Formula; Space group; System; Theory; Remark; Result
thorium ruthenium germanide (ThRu2Ge2); I4/mmm, no. 139; (100)-oriented surface, t_film = 6.4 Å; r2SCAN meta-GGA; -; γ_surf 2.04 J m⁻²
LaY3P4; I4/mmm; -; MACE-MPA-0 (machine-learned potential); -; "single-crystal elastic constant C44 45.22 GPa; ν_VRH 0.224; longitudinal sound velocity v_l (polycrystalline) 5.901 km/s; v_t (polycrystal) 3.520 km/s; Debye temperature from elastic constants 402.0 K"
marcasite FeTe2(010) surface; -; t_film = 15.6 Å; RPBE; doubtful; D(E_F) 0.502 states/eV per atom
yttrium scandium indium nitride (YScInN3); P3m1, no. 156; neutral nitrogen vacancy (site 4 of 6), supercell of 36 atoms; PW91; -; "calculated largest E_g near the Fermi energy 0.950 eV; calculated E_LUMO − E_HOMO 0.000 eV"